LDA (VWN) gives SnS (tin monosulfide) [P3m1, trigonal] (+1.5% biaxial strain in the (0001) plane) a computed minimum direct band gap of 1.143 eV. As measured, unstrained SnS (orthorhombic, Pnma) has a smallest direct gap of 1.3 eV (approximate).
DFT-HSE06 gives Ag2CdSiTe4 [I-42m] a computed minimum direct band gap of 1.105 eV and a hole eff. mass (directional harmonic avg.) of 0.249 m₀.